| compound | symmetry | case | theory | remark | result |
|---|---|---|---|---|---|
| CdAuSn | F-43m, No. 216 | - | DFT (PBEsol) | - | near-Fermi-level density of states (DOS, window half-width ≈ 0.2 eV) 0.308 states/eV per atom; ⟨v<sub>F</sub>⟩ 11.04 10⁵ m/s; polarization-averaged intraband plasma energy 6.707 eV; orientation-averaged ρλ product 13.04 10⁻¹⁶ Ω m² |
| BaCuAgSnS<sub>3</sub>Se | P1, No. 1 | - | AM05 | - | m<sub>e</sub>* 0.29 m₀ |
| NaCeS<sub>2</sub> | R-3m, No. 166 | - | DFT (PBEsol) | - | lowest zone-center optical phonon frequency (negative if imaginary) 119.6 cm⁻¹ |
| ScBS<sub>3</sub> | C2/m, No. 12 | - | DFT (r2SCAN) | - | formation enthalpy -1.15 eV/atom |
| Na<sub>2</sub>CdGeSe<sub>2</sub>S<sub>2</sub> | C2, No. 5 | - | hybrid DFT (HSE06) | doubtful: it includes the strain energy of another functional's geometry | mixing enthalpy with respect to I-42m Na<sub>2</sub>CdGeSe<sub>4</sub> and I-42m Na<sub>2</sub>CdGeS<sub>4</sub> 2.459 meV per atom |
| LiSb<sub>3</sub>O<sub>4</sub>Cl<sub>2</sub> | Amm2, No. 38 | +1% isotropic strain within the (100) plane | MACE-MPA-0 (machine-learned potential) | - | lowest zone-center optical phonon frequency (negative if imaginary) 51.45 cm⁻¹ |
| Cs<sub>2</sub>TlIrCl<sub>6</sub> | Fm-3m, No. 225 | - | vdW-DF3-opt2 | - | cell volume per atom 29.9 Å³ per atom |
| YCoIn<sub>2</sub> | Cmcm, No. 63 | - | MACE-MPA-0 (machine-learned potential) | without LO-TO splitting | highest Γ-point phonon frequency 178 cm⁻¹ |
| TaPdS2 | P-6m2 | - | DFT (PBEsol) | - | near-Fermi-level density of states (DOS, window half-width ≈ 0.2 eV) 0.501 states/eV per atom; ⟨v<sub>F</sub>⟩ 3.655 10⁵ m/s; Voigt–Reuss–Hill shear modulus 51.46 GPa; aggregate Young's modulus Y (VRH) 136.2 GPa; C<sub>11</sub> 178.6 GPa; C<sub>12</sub> 54.25 GPa |
| Hf3MoSi2 | Cmmm | - | DFT (r2SCAN) | - | near-Fermi-level density of states (DOS, window half-width ≈ 0.2 eV) 0.642 states/eV per atom |
| SbGaF<sub>6</sub> | R-3, No. 148 | - | PET-MAD-S 1.6+D3(BJ) (machine-learned potential) | - | cell volume per atom 13.6 Å³ per atom |
| Zr<sub>2</sub>TiNb<sub>6</sub> | Fmmm, No. 69 | under an applied pressure of 3 GPa | WC | - | near-Fermi-level density of states (DOS, window half-width ≈ 0.2 eV) 1.572 states/eV per atom |
| IrCo<sub>3</sub>Al<sub>4</sub> | P4/mmm, No. 123 | - | DFT (PBEsol) | - | near-Fermi-level density of states (DOS, window half-width ≈ 0.2 eV) 0.465 states/eV per atom; Voigt–Reuss–Hill shear modulus 118.8 GPa; aggregate Young's modulus Y (VRH) 299.1 GPa; C<sub>11</sub> 316.1 GPa; C<sub>12</sub> 165.3 GPa; C<sub>13</sub> 136.6 GPa |
| HfTi<sub>2</sub>Cu<sub>2</sub>NiAl<sub>3</sub> | Amm2, No. 38 | - | AM05 | - | cell volume per atom 14.7 Å³ per atom |
| In<sub>2</sub>Se<sub>2</sub>BrI | Cm, No. 8 | - | rVV10 | doubtful: it relaxed to a cell whose proportions differ from the given one's by over 8%; without LO-TO splitting | highest Γ-point phonon frequency 222 cm⁻¹ |
| FeBe3 | P4/mmm | - | r2SCAN-L | not the ground state; doubtful: it relaxed to a cell whose proportions differ from the given one's by over 8% | near-Fermi-level density of states (DOS, window half-width ≈ 0.4 eV) 0.393 states/eV per atom; maximum site-projected spin moment 1.487 μB |
| Sr6As3ICl2 | C2/m | - | DFT (PBEsol) | - | formation enthalpy -1.64 eV/atom |
| Mo2AlNi | Cmmm | - | DFT (r2SCAN) | - | ρ<sub>calc</sub> 8.207 g cm⁻³; average nearest-neighbor distance ⟨d<sub>NN</sub>⟩ 2.548 Å; lattice parameter a 5.096 Å; b-axis length 8.316 Å; lattice parameter c 2.650 Å; ⟨d⟩ from the Al site to its 12 NNs 2.717 Å |
| SeO2 | P42/mbc | +1.5% shear strain between [110] and [001] | HISS | - | calculated smallest direct gap 6.123 eV |
| ReMoB<sub>2</sub> | Amm2, No. 38 | lattice parameters set to ReCrB<sub>2</sub> values | DFT (r2SCAN) | - | lowest zone-center optical phonon frequency (negative if imaginary) 198.5 cm⁻¹ |
| RuAl<sub>2</sub> | I4/mmm, No. 139 | [001] axis strained by +2.25%, remaining dimensions unchanged | AM05+SOC | - | lowest zone-center optical phonon frequency (negative if imaginary) 241.2 cm⁻¹ |
| MgPtZnIn | F-43m, No. 216 | - | hybrid DFT (HSE06) | without LO-TO splitting | highest Γ-point phonon frequency 237 cm⁻¹ |
| TaNbAsP | Pmm2, No. 25 | -3% biaxial strain in (001), no Poisson relaxation | DFT (PBEsol) | - | lowest zone-center optical phonon frequency (negative if imaginary) 70.91 cm⁻¹ |
| Ga3B2As5 | Imm2 | - | DFT-LDA | doubtful: it includes the strain energy of another functional's geometry | formation enthalpy -0.08 eV/atom |
| LaRu<sub>2</sub>Ga<sub>2</sub>B | P4/mmm, No. 123 | - | DFT (r2SCAN) | - | out-of-plane (c-axis) ρλ product 34.67 10⁻¹⁶ Ω m² |
| Cs<sub>2</sub>AcLaSe<sub>3</sub>S | Pm, No. 6 | - | DFT (PBEsol) | - | bulk modulus B 34 GPa |
| Fr<sub>2</sub>AsOCl<sub>4</sub>F | I4mm, No. 107 | under uniaxial strain of -0.8% in the [001] direction | DFT (PBEsol) | doubtful: the cell isn't fully relaxed; without LO-TO splitting | highest Γ-point phonon frequency 837 cm⁻¹ |
| Rb<sub>3</sub>NbSeTe<sub>3</sub> | R3m, No. 160 | -1.2% isotropic strain within the (0001) plane | DFT (PBEsol) | - | lowest zone-center optical phonon frequency (negative if imaginary) 37.93 cm⁻¹ |
| Hg2GeSiBi4 | I-4 | - | hybrid DFT (HSE06) | - | formation enthalpy 0.20 eV/atom |
| CoIrAg | I4mm, No. 107 | - | DFT (PBEsol) | - | bulk modulus B 194 GPa |
| VIrGa | I4mm, No. 107 | - | DFT (r2SCAN) | - | ρ<sub>ph</sub>(300 K) in the ab plane 49.93 uOhm cm; phonon-limited resistivity along the c axis at room temperature 26.77 uOhm cm; total EPC strength λ 0.674; average distance an electron travels between collisions at room temperature 4.193 nm |
| LuAgSn | P6<sub>3</sub>mc, No. 186 | - | DFT (r2SCAN) | doubtful | unscreened plasma frequency along c 1.503 eV |